Calculated properties

formula & space group & system & method & result \\
\hline
TaWO$_4$ (tantalum tungsten oxide) & - & (100) slab, thickness ≈ 8 Å, indexed as {001} in the underlying tetragonal cell, Nb substituted for the outermost Ta & PBEsol & avg. NN distance r$_{NN}$ 1.936 Å; thickness d from the bottommost to the topmost atom 7.278 Å; shortest interatomic distance between a substituted site and the remainder of the film 1.871 Å \\
molybdenum(IV) telluride & P6$_3$mc & two-dimensional (2D) nanosheet, 1 layer thick & r2SCAN+rVV10 & avg. NN distance r$_{NN}$ 2.719 Å; thickness d from the bottommost to the topmost atom 3.588 Å; lattice parameter a 3.539 Å \\
MoCoNi$_2$Si$_5$ (molybdenum cobalt nickel silicide) & Imm2 & (100) surface plane, slab thickness = 7.6 Å & r2SCAN & avg. NN distance r$_{NN}$ 2.309 Å; z$_{max}$ − z$_{min}$ of the slab's atomic positions 5.895 Å; shortest nearest-neighbor distance 2.243 Å \\
ZrTaC$_2$ (zirconium tantalum carbide) & P4/nmm & (101) surface plane, slab thickness = 9.1 Å & r2SCAN & avg. NN distance r$_{NN}$ 2.148 Å; z$_{max}$ − z$_{min}$ of the slab's atomic positions 8.265 Å; shortest nearest-neighbor distance 1.985 Å \\
Ti$_3$AgS$_6$ (titanium silver sulfide) & R$\bar{3}$ & (11$\bar{2}$0) surface plane, slab thickness = 8.8 Å & r2SCAN & avg. NN distance r$_{NN}$ 2.367 Å; z$_{max}$ − z$_{min}$ of the slab's atomic positions 8.457 Å; shortest nearest-neighbor distance 2.285 Å \\
Cu5Zn2Al & - & (100) film, about 7 Å thick ({110} on the underlying tetragonal axes), with Ga for the outermost Al & PBEsol & avg. NN distance r$_{NN}$ 2.497 Å; thickness d from the bottommost to the topmost atom 5.705 Å; shortest interatomic distance between a substituted site and the remainder of the film 2.460 Å \\
IrGeP(010) slab & Pmn2$_1$ & slab thickness = 10.8 Å & r2SCAN & avg. NN distance r$_{NN}$ 2.326 Å; z$_{max}$ − z$_{min}$ of the slab's atomic positions 9.772 Å; shortest nearest-neighbor distance 2.246 Å \\
intermetallic Co$_5$CuGa$_4$(110) slab & P4/mmm & slab thickness = 4.0 Å & PBEsol & avg. NN distance r$_{NN}$ 2.420 Å; z$_{max}$ − z$_{min}$ of the slab's atomic positions 2.907 Å; shortest nearest-neighbor distance 2.375 Å \\
SrPtAl2 & R-3m & (11-20) surface, 10.8 Å film & PBEsol & avg. NN distance r$_{NN}$ 2.681 Å; z$_{max}$ − z$_{min}$ of the slab's atomic positions 9.109 Å; shortest nearest-neighbor distance 2.425 Å \\
Nb$_2$S (niobium sulfide) & C2/m & (100) surface plane, slab thickness = 13.6 Å & r2SCAN & avg. NN distance r$_{NN}$ 2.558 Å; z$_{max}$ − z$_{min}$ of the slab's atomic positions 11.55 Å; shortest nearest-neighbor distance 2.501 Å \\
AgSb$_3$ (silver antimonide) & R$\bar{3}$m & (10$\bar{1}$0) surface plane, slab thickness = 12.1 Å & r2SCAN & avg. NN distance r$_{NN}$ 2.780 Å; z$_{max}$ − z$_{min}$ of the slab's atomic positions 11.07 Å; shortest nearest-neighbor distance 2.676 Å \\
intermetallic V$_8$Cr(101) slab & I4/mmm & slab thickness = 11.1 Å & r2SCAN & avg. NN distance r$_{NN}$ 2.426 Å; z$_{max}$ − z$_{min}$ of the slab's atomic positions 9.886 Å; shortest nearest-neighbor distance 2.348 Å \\